Computed values

O vacancy at the 180° domain wall on (10-10) in wurtzite ZnO, IDB* (zigzag) domain wall, total defect charge q = +2, one per 201 Å² of wall area, no bowing or kinks during wall motion
functional: r2SCAN on r2SCAN+rVV10 geometries
remark: not checked against measurements
intrinsic domain-wall motion barrier (no defect) for the same wall area: 2.891 eV

amorphous InZnO_x (In/Zn = 2/1), In atom (with a share of the trapped electrons; neighbours O at 2.21, 2.21, 2.26, 2.30 and 2.37 Å; nearest metal In at 3.22 Å; 1.79 Å from the defect) at an O vacancy (charge 0; the missing O was bonded to 3 In; nearest metals In at 1.7 Å, In at 1.8 Å, In at 2.8 Å, In at 3.3 Å and In at 3.7 Å)
functional: r2SCAN ΔSCF
remark: not checked against measurements; a learned potential made the glass
In 3d XPS binding energy shift vs. the mean over In atoms in the defect-free film: 0.02 eV

trimethylsilylated α-cristobalite SiO2(101) (2.4 OSiMe3/nm², 2.4 OH/nm²), C atom (in a molecule with no bond to the surface; bonded to H and 2 C; one of 5 alike) of intact adsorbed aniline, areal coverage of 0.61 per square nanometer
functional: HSE06 ΔSCF on r2SCAN+rVV10 geometries
remark: its lab check passed, but had no case like this; one of several forms of this termination
binding energy Eb of the carbon 1s level with respect to the vacuum level of the surface without adsorbates (calibrated to one measured line): 289.16 eV

gaseous VEtCl3, name: trichloro(ethyl)vanadium
functional: ωB97X-D3(BJ)
vanadium–carbon distance (centre to ligand): 1.968 Å
minimum center–ligand bond length r(V–Cl): 2.134 Å
longest V–Cl distance from the central atom to a ligand: 2.146 Å
smallest C–V–Cl bond angle: 100 degrees
∠(C–V–Cl)_max: 106 degrees
smallest angle between two V–Cl bonds at the same V atom: 111 degrees